First-principles data

When La4Bi3Te (Pm-3m, #221) is calculated with r2SCAN, the magnetization M is 0.00 μB per atom. We ran r2SCAN on LiBe3AlS5 (P1) and found that its decomposition energy ΔEd (compound minus competing phases) is 44 meV per atom. We ran r2SCAN on Ti2InC (P6_3/mmc, #194) and found that its ρ is 6.15 g/cm^3, its decomposition energy ΔEd (compound minus competing phases) is -43 meV per atom, its atomization energy per atom is 5.64 eV atom⁻¹ and its total density of states (TDOS) at EF is 0.28 per eV per atom. As measured, it has a density of 6.19 g/cm³ (X-ray diffraction). We ran G0W0@r2SCAN on AlSn4Ta3O13 (P1, #1) and found that its calculated G₀W₀ quasiparticle gap to which the spectrum is aligned is 2.32 eV and its calculated Eg (G0W0) is 2.32 eV. We ran r2SCAN+rVV10 on CsLiZnS2 (I-4m2, #119) and found that its ρ is 3.96 g/cm^3, its decomposition energy ΔEd (compound minus competing phases) is -46 meV per atom and its atomization energy per atom is 3.40 eV atom⁻¹. When Na2TiSe2S (Pmmn, #59) is calculated with r2SCAN+rVV10, the magnetization M is 0.00 μB per atom. When Ti6PtTe (Pm-3) is calculated with r2SCAN, the ρ is 7.63 g/cm^3, the decomposition energy ΔEd (compound minus competing phases) is 15 meV per atom, the atomization energy per atom is 5.05 eV atom⁻¹ and the total density of states (TDOS) at EF is 0.67 per eV per atom. We ran r2SCAN on Zr2CuSi4 (Cmcm, #63) and found that its spin polarization P of the electric current (P < 0 for minority spin) is 0.0 %, its lowest intraband plasma frequency over all polarization directions is 2.13 eV, its max. eigenvalue of the ωp tensor is 3.97 eV, its product of bulk resistivity and electron mean free path is 24.2 10⁻¹⁶ Ω m², its resistivity × electron MFP, best axis is 17.6 10⁻¹⁶ Ω m² and its (ρλ)_max (worst axis) is 51.7 10⁻¹⁶ Ω m².